Calculations on rhombohedral aluminum monoselenide (No. 166) with r2SCAN+rVV10 yield a V/N of 25.1 Å3/atom.
Calculations on monoclinic Ir(HF₂)F₄ (No. 12) with r2SCAN+rVV10 yield a V/N of 12.2 Å3/atom.
With DFT (r2SCAN), we obtain for La8FeCu2 (C2/m) a V/N of 31.2 Å3/atom.
Calculations on Cu3MgCo4O12 (Im-3) with r2SCAN+U yield a V/N of 8.7 Å3/atom.